We ran r²SCAN+U on CaCuMg₆O₈ [P4/mmm] and found that its largest sphere-integrated spin magnetic moment is 0.68 μ_B. When MgTiO(BO₃) [Pmc2₁] is calculated with r²SCAN+U, the largest sphere-integrated spin magnetic moment is 0.69 μ_B and the energy difference E_non-AM − EAM between the most stable non-altermagnetic and altermagnetic orders is -21 meV per magnetic atom. When Mg₂NiWO₆ [P2₁/c] is calculated with r²SCAN+U, the largest sphere-integrated spin magnetic moment is 1.68 μ_B and the energy difference E_non-AM − EAM between the most stable non-altermagnetic and altermagnetic orders is -5.7 meV per magnetic atom. When AgIrBr₂F₄ [P1̄] is calculated with r²SCAN, the largest sphere-integrated spin magnetic moment is 0.64 μ_B. We ran r²SCAN on MgCo₂IrC [P4/mmm] and found that its largest sphere-integrated spin magnetic moment is 1.40 μ_B and its energy difference E_non-AM − EAM between the most stable non-altermagnetic and altermagnetic orders is -192 meV per magnetic atom. We ran r²SCAN+U on Li₂CoO₃ [C2/m] and found that its largest sphere-integrated spin magnetic moment is 0.93 μ_B. When Cu2PdF8 [P21/c] is calculated with r²SCAN+U, the largest sphere-integrated spin magnetic moment is 0.78 μ_B, the splitting between spin-up and spin-down bands averaged over the top 1 eV of filled states is 0.012 eV and the mean spin splitting ⟨ΔEs⟩ of the empty bands (lowest 1 eV) is 0.003 eV. When helvite (Be₃Mn₄Si₃O₁₂S) is calculated with r²SCAN+U, the largest sphere-integrated spin magnetic moment is 4.11 μ_B, the splitting between spin-up and spin-down bands averaged over the top 1 eV of filled states is 0.030 eV, the mean spin splitting ⟨ΔEs⟩ of the empty bands (lowest 1 eV) is 0.040 eV and the energy difference E_non-AM − EAM between the most stable non-altermagnetic and altermagnetic orders is 0.0 meV per magnetic atom. We ran r²SCAN on Zr₃MnRu₂ [P4/mmm] and found that its largest sphere-integrated spin magnetic moment is 3.13 μ_B. We ran r²SCAN on Hf₂TiSe₄ [C2/m] and found that its largest sphere-integrated spin magnetic moment is 1.14 μ_B. When TcPO₅ [C2/c] is calculated with r²SCAN, the largest sphere-integrated spin magnetic moment is 0.55 μ_B and the energy difference E_non-AM − EAM between the most stable non-altermagnetic and altermagnetic orders is -8.9 meV per magnetic atom. We ran r²SCAN+U on β-Cu₃Fe₄V₆O₂₄ and found that its largest sphere-integrated spin magnetic moment is 3.92 μ_B. When Ba₂LaPuO₆ [P2₁/c] is calculated with r²SCAN+U, the largest sphere-integrated spin magnetic moment is 2.80 μ_B and the energy difference E_non-AM − EAM between the most stable non-altermagnetic and altermagnetic orders is -1.9 meV per magnetic atom. We ran r²SCAN+U on SrLa₂Cu₂O₆ [I4/mmm] and found that its largest sphere-integrated spin magnetic moment is 0.58 μ_B. We ran r²SCAN+rVV10 on Ba₂ScNpS₆ [P2₁/c] and found that its largest sphere-integrated spin magnetic moment is 2.30 μ_B and its energy difference E_non-AM − EAM between the most stable non-altermagnetic and altermagnetic orders is -4.6 meV per magnetic atom. We ran r²SCAN on MnAg₅Au₆ [Immm] and found that its largest sphere-integrated spin magnetic moment is 4.34 μ_B.